Simulation summary

r²SCAN gives Cs2LiNF6 (space group Fm-3m) (at 3 GPa) (remark: doubtful) a hole effective mass mh* harmonically averaged over directions of 4.157 mₑ.
HSE06 predicts that La3Ag2NiGa2Sn (space group Imm2) (remark: doubtful: it includes the strain energy of another functional's geometry) has an energy relative to the Amm2 ordering of 3.062 meV per atom.
r²SCAN predicts that Rb2NaFeBr6 (space group Fm-3m) (remark: not the ground state) has a maximum site-projected spin moment of 4.002 μ_B.
LDA predicts that V2TiReS8 (space group Pm) (remark: doubtful: it includes the strain energy of another functional's geometry) has a formation energy from the elements of -1.26 eV/atom.
r²SCAN gives MgIr2Al2 (space group Pmmn) an average volume per atom of 16.0 A^3/atom.
HSE06 predicts that Pb2Zn2S3Te (space group Amm2) (at 1 GPa) has a theoretical minimum direct band gap of 1.767 eV.
rev-vdW-DF2 gives TiSn3TeS7 (space group Pm) an average DOS within approximately ±0.4 eV of the Fermi level of 0.176 states/eV per atom.
PBEsol predicts that YSc2S3 (space group P-3m1) (-2% uniaxial strain along [11-20]) has an average DOS within approximately ±0.2 eV of the Fermi level of 0.461 states/eV per atom, an energy relative to the unstrained structure of 2.410 meV per atom and a uniaxial stress (+ tensile, − compressive) of -2.051 GPa.
PBEsol predicts that Cu2InBSe4 (space group Fmm2) (remark: doubtful: it relaxed to a cell whose proportions differ from the given one's by over 8%) has a power reflection coefficient at 589 nm of 29.46 %, a real part of the complex refractive index at 589 nm of 3.209, an optical constant k at λ = 589 nm of 0.694, a real part of the complex refractive index at 193 nm of 2.084 and an optical constant k at λ = 193 nm of 2.005.
rVV10 gives Mg3LaZr2 (space group P4/mmm) a theoretical bandgap of 0.00 eV.
r²SCAN predicts that Sr3Ru2Se7 (space group I4/mmm) has an average volume per atom of 24.7 A^3/atom.
r²SCAN gives monoclinic fergusonite LuNbO4 an aggregate shear-wave velocity VS of 2.901 km s⁻¹ and a Debye temperature from elastic constants of 424.3 K.
PBEsol predicts that CrTlF6 (space group R-3) has a magnetic moment per atom of 0.12 μ_B/atom.
PBEsol predicts that RbTlIn2Cl4 (space group P2/m) has a Debye temperature from elastic constants of 134.3 K.
r2SCAN+D3(BJ) gives CuC2N3 (space group Cmcm) (-2% uniaxial strain along [001]) an average volume per atom of 12.6 A^3/atom.
r²SCAN gives Pt7Ni (space group Fm-3m) (spins alternating (001) planes) (remark: doubtful: it includes the strain energy of another functional's geometry) an E − E(FM start) of 74.38 meV per Ni atom.